Simulation summary

We ran r2SCAN on an O vacancy plus F close to the interface between amorphous Al2O3 and β-phase Ga2O3(-201) (1.0 Å into the amorphous Al2O3 from interface 2) (remark: one site in one model; shallow levels aren't counted) and found that its stable charge across the gap of β-Ga2O3 is 1 e.